Calculated properties

| Crystal | Symmetry | Case | Theory | Remark | Result |
|---|---|---|---|---|---|
| hexagonal La2O3 | P-3m1 | F on O's site next to N on O's site, charge -1, spin 1/2, on the O site with 6 La at a mean 2.73 Å and the O site with 4 La at a mean 2.39 Å, about Cs symmetry | PBEsol on HSE06 geometries | this charge is never the stable one; the defect's images may have set the spin's place | N↑ − N↓ summed over all F atoms 0.01 electrons; N↑ − N↓ summed over all La atoms 0.56 electrons; N↑ − N↓ summed over all N atoms 0.05 electrons; N↑ − N↓ summed over all O atoms 0.38 electrons |
| monoclinic hafnium(IV) oxide | P21/c, #14 | fluorine–tin complex (FO–SnHf), charge 0, spin 1/2, on the O site with 3 Hf at a mean 2.08 Å, about C1 symmetry | HSE06 | this charge is never the stable one | N↑ − N↓ summed over all F atoms 0.06 electrons; N↑ − N↓ summed over all Hf atoms 0.06 electrons; N↑ − N↓ summed over all O atoms 0.46 electrons; N↑ − N↓ summed over all Sn atoms 0.42 electrons |